At the rev-vdW-DF2 level, Ta(CH3)3Cl2* on Si-terminated TaSi2(10-12) shows a largest Ta-C bond length inside the adsorbate of 2.64 Å, a Ta–H bond distance in the adsorbate of 2.25 Å, a C–H bond distance in the adsorbate of 1.15 Å and a largest Ta-Cl bond length inside the adsorbate of 2.56 Å.